Simulation summary

When In4SeS in R-3m, #166 (at 1 GPa) is calculated with SevenNet-0 (machine-learned potential) (remark: doubtful: it relaxed to a cell whose proportions differ from the given one's by over 8%), the cell volume per atom is 26.8 A^3/atom.
When C11H24Cl6In2Te2 in P-1 is calculated with rVV10, the cell volume per atom is 13.2 A^3/atom.
We ran DFT (PBEsol) on Sc2C (scandium carbide) in P-3m1, #164 (-2.25% biaxial strain in the (0001) plane) and found that its cell volume per atom is 16.8 A^3/atom.
When TiNb3S4Se4 in P3m1, #156 (at 6 GPa) is calculated with DFT-LDA, the electronic DOS in a window of about ±0.4 eV centered on the Fermi energy is 0.619 states/eV per atom and the max. atomic spin moment ms is 0.000 μ_B.
We ran HSE06 hybrid DFT on Pu2Rh2In intermetallic in P4/mbm, #127 (+2.4% uniaxial strain along [100]) and found that its computed band-gap energy is 0.00 eV.
When Y3IrAl3SnGe in P-6, #174 (+1.5% uniaxial strain along [11-20]) is calculated with HSE06 hybrid DFT, the cell volume per atom is 20.8 A^3/atom.
When LiAg2TaSe4 in I-4 (-3% uniaxial strain along [100]) is calculated with r2SCAN meta-GGA, the total energy per atom referenced to zero strain is 1.761 meV/atom and the σ_uniaxial (tensile > 0) is -0.698 GPa.
When Sc3TaCo4 intermetallic in P4/mmm, #123 (-1% biaxial strain in the (001) plane) is calculated with MACE-MPA-0 (machine-learned potential), the total energy per atom referenced to zero strain is 2.472 meV/atom and the mean in-plane stress σ∥ (positive = tensile) is -2.627 GPa.
When Sr2W3O8 (strontium tungsten oxide) in C2/m, #12 is calculated with SCAN+rVV10 (remark: doubtful: a missing or small moment may come from starting with too little spin, or none), the computed band-gap energy is 0.00 eV.
When an ultrathin sheet of AmOBr is calculated with rev-vdW-DF2+U+SOC, the max. atomic spin moment ms is 5.765 μ_B and the largest magnitude of the atomic orbital moment μL is 1.724 μ_B.
When CaIr2Pb7 intermetallic in I4/mmm, #139 is calculated with DFT (PBEsol), the electronic DOS in a window of about ±0.2 eV centered on the Fermi energy is 0.547 states/eV per atom, the GH is 17.15 GPa, the E_Hill is 47.46 GPa, the elastic stiffness constant C11 is 93.11 GPa, the elastic stiffness constant C12 is 69.51 GPa and the elastic stiffness constant C13 is 51.18 GPa.
We ran HSE06 hybrid DFT on HZnOF in Pmn2_1, #31 and found that its formation energy is -1.75 eV per atom.
When K2NaFeBr6 in Fm-3m is calculated with HSE06 hybrid DFT (remark: not the ground state), the max. atomic spin moment ms is 4.033 μ_B.
When LaIrFeB2 in I-4m2 is calculated with DFT-LDA, the formation energy is -0.55 eV per atom.
When Sb6SeS5 in P1 is calculated with r2SCAN+D3(BJ), the electronic DOS in a window of about ±0.4 eV centered on the Fermi energy is 0.096 states/eV per atom.
When SnO (tin oxide) in Cmce, #64 is calculated with HSE06+D3, the maximum distance from Sn to its first-shell neighbors is 2.405 angstrom.